First-principles data

compound, space group, system, theory, remark, result
the gas-phase dissociation RuMeCl⁻ → RuMe + Cl⁻, -, -, ωB97M-V//ωB97X-D3(BJ), not checked against measurements, dissociation energy at 0 K 2.27 eV
a-TiO2 slab with 4.1 surface OH per nm², -, "reaction O-H* + MoO2Cl2 → O-MoO2Cl* + HCl at a full inhibitor layer of aniline (bound by aniline + OH* → C6H6N* + H2O; 2.7 per nm²), A = 1.46 nm², P = 10 Pa", transition-state theory on r2SCAN+rVV10, not checked against measurements; one patch of a glass that a learned potential made; with estimated vibrations, Arrhenius activation energy of the reaction from the adsorbed state (400 °C) 0.55 eV; log10 of the prefactor of the reaction from the adsorbed state in s⁻¹ (400 °C) 13.2; log10 of the rate constant of the reaction from the adsorbed state in s⁻¹ (400 °C) 9.1; log10 of the reverse rate constant in s⁻¹ (400 °C) 12.3; Arrhenius activation energy of desorption of the gaseous product (400 °C) 0.45 eV; log10 of the prefactor of desorption of the gaseous product in s⁻¹ (400 °C) 15.0
t-HfO2 (space group P42/nmc) co-doped with 12.5% Gd and 6.25% Si on cation sites plus 3.12% compensating V_O per O site, -, "unstressed, disorder represented by a single Hf26Gd4Si2O62 quasirandom cell", HSE06 hybrid DFT, "not checked against measurements; the tetragonal cell is distorted, and is tetragonal only on average", mean optical permittivity 4.24
cyclo[CH(SiCl3)CHCHCHCH] adsorbed on Si-terminated MnP-type RhSi(011) (axes b < a < c), -, -, rev-vdW-DF2, this method missed its lab check on binding energies, harmonic free energy of adsorption at 10 Pa (200 °C) -0.21 eV; harmonic free energy of adsorption at 10 Pa (300 °C) 0.10 eV; harmonic free energy of adsorption at 10 Pa (400 °C) 0.41 eV
the reaction cyclo[CH2CHCHCHCHCHCHCH]* → cyclo[CHCHCHCHCHCHCHCH]* + H* on Cu(111), -, -, r2SCAN+rVV10//rev-vdW-DF2, not checked against measurements, reaction energy (each species adsorbed separately) -0.29 eV
sapphire (Al2O3), -, "O interstitial (O_i), lowest-energy structure taken separately for each charge", r2SCAN meta-GGA, not checked against measurements, transition level above valence band (0/-2) 3.42 eV; pressure coefficient of the transition level's height above the valence band (0/-2) 12 meV/GPa; pressure coefficient of the transition level's depth below the conduction band (0/-2) 37 meV/GPa
gaseous RhF(OH)⁺, -, "triplet, cation of: fluoro(hydroxo)rhodium", ωB97X-D3(BJ), -, zero-point energy 0.392 eV
AlN, -, "substitutional H impurity at the N site (HN), chemical potentials referenced to the elemental phases", rev-vdW-DF2 with HSE06 band edges, not checked against measurements, formation energy with Fermi level in mid gap 5.28 eV; most stable charge with Fermi level in mid gap 2 e
amorphous In-Ga-Zn oxide (In:Ga:Zn = 2:1:1), -, "Zn atom (bonded to 4 O; 3.46 Å from the defect) at an O vacancy holding two H (charge 0; as two H on metals; the missing O was bonded to 1 In, 1 Ga and 2 Zn; nearest metals In at 1.9 Å, Ga at 2.0 Å, Zn at 2.1 Å, Zn at 2.2 Å and Zn at 3.6 Å)", LAK on r2SCAN geometries, such values missed their lab check; a learned potential made the glass, quadrupole coupling C_Q of ⁶⁷Zn 24.5 MHz
amorphous SiO2 with 4.1 OH per nm², -, "acetic acid adsorbed, 1.45 nm² cell", transition-state theory on ωB97M-V//r2SCAN+rVV10, not checked against measurements; one patch of a glass that a learned potential made; the slab has a lower form, Arrhenius activation energy of molecular desorption (250 °C) 0.96 eV; log10 of the rate constant of molecular desorption in s⁻¹ (150 °C) 6.4; log10 of the rate constant of molecular desorption in s⁻¹ (250 °C) 8.6; log10 of the rate constant of molecular desorption in s⁻¹ (350 °C) 10.0; log10 of the rate constant of molecular desorption in s⁻¹ (450 °C) 11.1
rhombohedral Ba2N, R-3m, at the r2SCAN equilibrium geometry, HSE06 hybrid DFT, "without dispersion, so weakly bound layers or chains may lie too far apart", ballistic conductance per area (across the (0001) plane) 0.0387 ×10¹⁵ S/m²; ballistic conductance per area (across the (10-10) plane) 0.215 ×10¹⁵ S/m²; ballistic conductance per area (across the (11-20) plane) 0.223 ×10¹⁵ S/m²; ballistic conductance per area (across the (10-11) plane) 0.213 ×10¹⁵ S/m²
CH3C(CH2)O adsorbed on Ru(0001), -, -, r2SCAN+rVV10//rev-vdW-DF2, the same calculation in rev-vdW-DF2 missed its lab check, "formation energy (against CH4(g), H2O(g) and H2(g)) 1.91 eV"